We ran DFT (r2SCAN) on an In atom (with a share of the trapped electrons; neighbours O at 2.12, 2.18, 2.20 and 2.33 Å; nearest metal In at 2.98 Å; 1.92 Å from the defect) at an O vacancy (charge 0; the missing O was bonded to 4 In; nearest metals In at 1.7 Å, In at 1.9 Å, In at 2.4 Å, In at 2.7 Å and In at 3.6 Å) in amorphous indium gallium zinc oxide with an atomic ratio of In:Ga:Zn = 2:1:1 (remark: a learned potential made the glass) and found that its s-electron gain inside the atomic sphere vs. the same atom with no defect is 0.08.
We ran harmonic transition-state theory on RPBE//rev-vdW-DF2 on the reaction Ir(EtCp)(cod)* → Ir(cyclo[C(CHCH3)CHCHCHCH])(cod)* + H* on Si-terminated IrSi(011) (axes b < a < c) (cod: 1,5-cyclooctadiene) (remark: the barrier may be too low, as DFT didn't follow the whole path; the barrier may be far too high, as the path may not begin at the reactant's lowest pose) and found that its log10 of the backward rate constant in site⁻¹ s⁻¹ at 300 °C and unit coverages is 6.4 and its log10 of the reactive sticking coefficient at 300 °C is -14.0.